Computed values

Al (aluminum); EAM (force field); Debye temperature from elastic constants 451.0 K; vs measured: Debye temperature = 394 K (moderate-temperature value)